DFT results

At the DD-r2SCANH with spin-orbit coupling level, Zn2ScSbO6 (R3, No. 146) shows an excess of the smallest direct bandgap over the fundamental bandgap at the DD-r2SCANH level of 0.01 eV.
According to r2SCAN, Co2PS3 (P21, No. 4) has a formation enthalpy of -0.50 eV per atom.
According to r2SCAN, the (10-1) surface of Ag2CO3 (P21/m) has an ionisation energy of 4.92 eV.
At the r2SCAN+rVV10 level, SrPd2In (Pnma) shows a formation enthalpy of -0.65 eV per atom.
According to r2SCAN, the (100) surface of PbTiO4 (I41md) (remark: with the H2O split) has a H2O adsorption energy at a metal or metalloid cation site of -1.39 eV and a H2O adsorption energy minus NH3 adsorption energy on a metal/metalloid cation of 0.03 eV.
At the HSE06 with independent particles, at 589 nm level, alpha-tellurium(IV) oxide (wavelength: 589) shows a n at 589 nm (HSE06, for ħω < direct E_g) of 2.22 and a HSE06 birefringence at 589 nm (if below the direct band gap) of 0.105.
At the r2SCAN+rVV10 level, Sm2Te5 (Cmcm, No. 63) shows an interlayer sliding barrier of 3.86 meV/Å² and an interlayer sliding barrier (at the harder gap if there are two) of 3.86 meV/Å².
At the r2SCAN level, the (021) surface of ScO (Pmmn) shows a surface energy γ of 1.33 J/m^2.
At the r2SCAN+rVV10 level, the (11-20) surface of Fe3Al2Ge (P63/mmc, No. 194) shows a surface energy γ of 1.98 J/m^2.
According to r2SCAN, without spin-orbit coupling, at 300 K, CaGa4O7 (C2/c, No. 15) has a DOS effective mass of electrons m_de of 0.37 m_e and a density of states effective mass of holes m_dh of 6.19 m_e.
According to r2SCAN, La3BiO6 (Ibca, No. 73) has a total magnetic moment per atom of 0.00 μB per atom.
At the r2SCAN level, the (001) surface of sodium strontium orthoborate (P21/c, No. 14) shows an ionisation energy of 3.83 eV.
At the an optimally tuned hybrid (PBE-based) level, MgSb2O4 (P42/mbc, No. 135) shows an optimally tuned short-range exact-exchange fraction of 27.3 % and a spread Ω of the Wannier function used in the optimal tuning of 1.04 Å².
At the r2SCAN+rVV10 level, the (102) surface of LaSnSe3 (P21/c) shows a surface energy γ of 0.39 J/m^2.
At the r2SCAN+rVV10, at 300 K with vibrations level, Y2SbSe (Pmmn, No. 59) shows a vibrationally corrected r²SCAN volume at 300 K of 26.91 Å³/atom.
According to r2SCAN, LaPd3Se4 (Pm-3n) has a shear modulus μ of 28 GPa and a Young's modulus of 75 GPa.